Simulation summary

When the gas-phase dissociation NiCl2(tmeda) → NiCl(tmeda) + Cl (tmeda: tetramethylethylenediamine) is calculated with PBE0-D3(BJ)//ωB97X-D3(BJ) (remark: not checked against measurements), the bond dissociation energy at 0 K is 3.70 eV.

When the gas-phase dissociation Cu(nacnac)(SMe2) → Cu(SMe2) + nacnac (nacnac: N,N'-dimethyl-2,4-pentanediiminato) is calculated with ωB97M-V//ωB97X-D3(BJ) (remark: not checked against measurements), the bond dissociation energy at 0 K is 3.96 eV.

When the gas-phase dissociation WOCl4(thf) → WCl4(thf) + O (thf: tetrahydrofuran) is calculated with ωB97M-V//ωB97X-D3(BJ) (remark: not checked against measurements), the bond dissociation energy at 0 K is 5.64 eV.

When the gas-phase dissociation TeH(NHtBu) → TeH + NHtBu is calculated with r2SCAN-D4//ωB97X-D3(BJ) (remark: not checked against measurements), the bond dissociation energy at 0 K is 1.76 eV.

We ran CCSD(T)//ωB97X-D3(BJ) on the gas-phase dissociation PdCpF → PdCp + F (remark: not checked against measurements; a ground state's spin is unsure; a structure keeps a stray imaginary mode) and found that its bond dissociation energy at 0 K is 3.80 eV.

We ran CCSD(T)//ωB97X-D3(BJ) on the gas-phase dissociation BMe2(tBu) → BMe(tBu) + CH3 (remark: not checked against measurements) and found that its bond dissociation energy at 0 K is 4.39 eV.

When dissociation of N,N'-dimethylacetamidinate from Ge(OH)(Me-amd) in the gas phase (Me-amd: N,N'-dimethylacetamidinato) is calculated with CCSD(T)//ωB97X-D3(BJ) (remark: not checked against measurements), the bond dissociation energy at 0 K is 3.72 eV.

We ran PBE0-D3(BJ)//ωB97X-D3(BJ) on the gas-phase dissociation LaH(iPr)2 → La(iPr)2 + H (remark: not checked against measurements) and found that its bond dissociation energy at 0 K is 2.87 eV.

We ran B2GP-PLYP-D3(BJ)//ωB97X-D3(BJ) on the gas-phase dissociation Cr(CO)5(PF3) → Cr(CO)5 + PF3 (remark: not checked against measurements) and found that its bond dissociation energy at 0 K is 2.07 eV.

When the gas-phase dissociation Cu(dmae)2 → Cu(dmae) + dmae (dmae: 2-dimethylaminoethoxo) is calculated with PBE0-D3(BJ)//ωB97X-D3(BJ) (remark: not checked against measurements), the bond dissociation energy at 0 K is 3.59 eV.

We ran ωB97M-V//ωB97X-D3(BJ) on the gas-phase dissociation BCl2(hmds) → BCl2 + hmds (hmds: bis(trimethylsilyl)amido) (remark: not checked against measurements) and found that its bond dissociation energy at 0 K is 5.73 eV.

We ran r2SCAN-D4//ωB97X-D3(BJ) on the gas-phase dissociation SbMe2(NiPr2) → SbMe2 + NiPr2 (remark: not checked against measurements) and found that its bond dissociation energy at 0 K is 1.91 eV.

We ran CCSD(T)//ωB97X-D3(BJ) on H atom loss from gaseous AsH2(NiPr2) to form AsH(NiPr2) (remark: not checked against measurements) and found that its bond dissociation energy at 0 K is 2.77 eV.

We ran B2GP-PLYP-D3(BJ)//ωB97X-D3(BJ) on the gas-phase dissociation TeMe(OtBu) → Te(OtBu) + CH3 (remark: not checked against measurements) and found that its bond dissociation energy at 0 K is 2.16 eV.

We ran CCSD(T)//ωB97X-D3(BJ) on the gas-phase dissociation BCl2(dmp) → BCl2 + dmp (dmp: 3-dimethylaminopropyl) (remark: not checked against measurements) and found that its bond dissociation energy at 0 K is 5.49 eV.

We ran CCSD(T)//ωB97X-D3(BJ) on the gas-phase dissociation MnCp(NH2) → Mn(NH2) + Cp (remark: not checked against measurements; a ground state's spin is unsure) and found that its bond dissociation energy at 0 K is 3.53 eV.

We ran ωB97M-V//ωB97X-D3(BJ) on the gas-phase dissociation TeH(OtBu) → Te(OtBu) + H (remark: not checked against measurements) and found that its bond dissociation energy at 0 K is 2.57 eV.

We ran CCSD(T)//ωB97X-D3(BJ) on the gas-phase dissociation GaMe2(nBu) → GaMe(nBu) + CH3 (remark: not checked against measurements) and found that its bond dissociation energy at 0 K is 3.27 eV.

When the gas-phase dissociation SeMe(NEt2) → SeMe + NEt2 is calculated with CCSD(T)//ωB97X-D3(BJ) (remark: not checked against measurements), the bond dissociation energy at 0 K is 2.06 eV.

We ran r2SCAN-D4//ωB97X-D3(BJ) on the gas-phase dissociation ZrH(vinyl)3 → ZrH(vinyl)2 + C2H3 (remark: not checked against measurements) and found that its bond dissociation energy at 0 K is 3.24 eV.

When gas-phase ZrCl3(OAc) fragmentation yielding ZrCl3 and OAc is calculated with CCSD(T)//ωB97X-D3(BJ) (remark: not checked against measurements), the bond dissociation energy at 0 K is 5.44 eV.

When the gas-phase dissociation PMe2(SiMe3) → PMe2 + SiMe3 is calculated with ωB97M-V//ωB97X-D3(BJ) (remark: not checked against measurements), the bond dissociation energy at 0 K is 3.13 eV.

We ran B2GP-PLYP-D3(BJ)//ωB97X-D3(BJ) on the gas-phase dissociation RhCp(CO)(NCMe) → RhCp(NCMe) + CO (NCMe: acetonitrile) (remark: not checked against measurements) and found that its bond dissociation energy at 0 K is 1.85 eV.

When the gas-phase dissociation TeMe(NEt2) → TeMe + NEt2 is calculated with ωB97M-V//ωB97X-D3(BJ) (remark: not checked against measurements), the bond dissociation energy at 0 K is 1.62 eV.